- SrPbCuO3 (C2/c, monoclinic): MACE-MPA-0 (machine-learned potential) E_form -1.59 eV atom⁻¹
- ordered Sn0.5Ge0.5 (P6_3/mmc, hexagonal): SCAN (remark: doubtful: it includes the strain energy of another functional's geometry) E_form 0.04 eV atom⁻¹
- ZrCoSi3 (Cmmm, orthorhombic): LDA near-Fermi-level density of states (DOS, window half-width ≈ 0.4 eV) 0.330 states/eV per atom
- Ag5Cu3 (I4mm), (100) surface, 5.9 Å film: WC (remark: doubtful) near-Fermi-level density of states (DOS, window half-width ≈ 0.2 eV) 0.341 states/eV per atom
- AuBiO2 (P21/m): HSE computed Eg (direct) 2.685 eV
- In7GaSe6S2 (P3m1, trigonal), Pb-for-In substitution (site 2 of 7), 1 in every 21 substituted: r2SCAN+rVV10 net magnetic moment of the simulation cell (spin only) 1 Bohr magnetons, largest local magnetic moment (spin contribution) 0.126 Bohr magnetons
- Mg2Ag3Cd3 (P-6m2), In substituting for Cd, 1 in 9: r²SCAN substitutional energy 0.04 eV
- Hf4ZrCo5 (P4/mmm), (110) surface, 8.8 Å film: HSE computed energy gap 0.00 eV
- Pt2Cu (P6_3/mmc, hexagonal), (0001) slab, slab thickness = 13.2 Å: r2SCAN+D3(BJ)-ATM work function φ 5.71 eV
- K3YCl6 (R-3), F substituting for Cl, 1 in 18: GGA-PBEsol length of lattice vector a 7.671 Å, unit cell dimension c 18.15 Å, avg. dopant–NN distance 2.099 Å, relative variation of the volume per atom -3.427 %
- V4MoAl (P4/mmm), neutral V-on-Al antisite, 24-atom cell: r²SCAN average displacement of first-nearest-neighbor atoms away from the defect site -0.019 Å, displacement d_max of the most displaced host atom 0.073 Å
- Cs2PbSn2Te4 (C2/m, monoclinic): r2SCAN+rVV10 average volume per atom 39.2 Å^3/atom
- ordered In0.8Al0.2Sb (I-4, tetragonal), Ti-for-Al substitution, 1 in every 4 substituted: HSE06+SOC net magnetic moment of the simulation cell (spin only) 1.004 Bohr magnetons
- CoPt5 (P-62m, hexagonal), Al-for-Pt substitution (next to 2 Co and 10 Pt), 1 in every 30 substituted: optPBE-vdW (remark: doubtful) net magnetic moment of the simulation cell (spin only) 21.7 Bohr magnetons
- TiAu3Zn2 (P4/mmm, tetragonal), (110) slab, slab thickness = 4.3 Å: HSE net magnetic moment μ 0.27 μB per atom
- Ti7CN6 (C2/m, monoclinic), neutral vacancy on the Ti sublattice (site 4 of 4), supercell size: 42 atoms, reference: pure elements: r²SCAN formation energy E_f 3.16 eV